Ba3YN3 in P21/c by DFT (r2SCAN) -> average volume per atom 23.7 Å^3/atom